First-principles data

compound	space group	system	theory	remark	result
Nb4W3Mo2	P-3m1, #164	(10-10) slab, 15.6 Å film	r2SCAN meta-GGA	-	average nearest-neighbor distance 2.685 Å; vertical distance between the film's topmost and bottommost nuclei 14.18 Å; shortest nearest-neighbor distance 2.514 Å
Hf4AlP	P4/mcc, #124	-	DFT (PBEsol)	-	lowest zone-center optical phonon frequency (negative if imaginary) 90.52 cm^-1
Cr3Si-type trimolybdenum silicide	-	-	vdW-DF2	doubtful: the average over energy may be far from the value at the Fermi level itself, and can even change the other way	electronic density of states near the Fermi level (within about 0.4 eV) 0.500 states/eV per atom
LaSmN2	P4/mmm, #123	-	DFT-LDA	-	electronic density of states near the Fermi level (within about 0.4 eV) 2.277 states/eV per atom; spin polarization P close to the Fermi level 91.67 %; maximum site-projected spin moment 5.217 Bohr magnetons
Fe3Co4Ga	P4/mmm, #123	neutral V_Fe defect (site 3 of 3), 32-atom cell, from the pure elements	DFT (PBEsol)	-	defect formation enthalpy ΔHf 2.13 eV
Fe4Pt3Ni5	Pm	-	HSE06 hybrid DFT	doubtful: the cells may be in different spin or electronic states, so their differences needn't come from the stated change	electronic density of states near the Fermi level (within about 0.4 eV) 0.266 states/eV per atom; spin polarization P close to the Fermi level -43.70 %; maximum site-projected spin moment 3.511 Bohr magnetons
Mn2SnS6	C2/m, #12	two-dimensional (2D) nanosheet, 1 layer	r2SCAN+rVV10	-	cleavage energy 0.29 J/m2
SnSiGe2	Pmc21	Sb substituting for Sn (site 1 of 2), 1 in 8	DFT-LDA	-	calculated HOMO-LUMO energy gap ΔEHL 0.000 eV
MnAu2Ag	I-4m2, #119	(100) slab, 6.0 Å film	r2SCAN meta-GGA	-	net magnetic moment μ 1.17 μ_B/atom
Ca3MgIn4	P4/mmm, #123	(110) slab, 5.3 Å film	r2SCAN meta-GGA	doubtful: the cells may differ in a second way, such as a distortion that only some of them made, so their differences needn't come from the stated change	electronic density of states near the Fermi level (within about 0.2 eV) 0.452 states/eV per atom
W2ReS3Se3	Cm, #8	two-dimensional (2D) nanosheet, 2 layers	DFT-LDA	-	calculated band-gap energy 0.00 eV
Ti12Al6CN5	P-31m, #162	-	DFT (PBEsol)	-	average volume per atom 13.0 Å³ per atom
RuRh2Pt	P4mm, #99	(110) slab, 5.7 Å film	r2SCAN meta-GGA	-	calculated band-gap energy 0.00 eV
ordered WS0.5Se1.5	Imm2, #44	-	mBEEF	-	calculated largest gap near EF 1.145 eV; calculated HOMO-LUMO energy gap ΔEHL 1.145 eV
PdAu3	P63/mmc, #194	-	MS0	-	calculated band-gap energy 0.00 eV
BaPd3Ga2	P6/mmm, #191	neutral V_Ga defect, 36-atom cell	optPBE-vdW	-	electronic density of states near the Fermi level (within about 0.4 eV) 0.337 states/eV per atom